DFT results

dielectric-dependent range-separated hybrid r2SCAN run on free-standing 2H-WSe2 ML with Re at one W site and an H atom adsorbed beside it finished: equilibrium charge state at midgap = 0.00 e, highest accessible stable charge state q = 2 e, most negative thermodynamically stable charge = -1 e
r²SCAN run on alpha-Al2O3 in R-3c, C on O's site next to Ga on Al's site, charge +2, C1 symmetry, atom: the defect's C, with 2 O, 1 Ga and 2 Al as neighbours finished: largest eigenvalue of the on-site force-constant matrix (all other atoms held fixed) = 32.8 eV/Å², on-site force constant along the intermediate principal axis (all other atoms fixed) = 23.4 eV/Å², smallest eigenvalue of the on-site force-constant matrix with all other atoms held fixed = 17.0 eV/Å²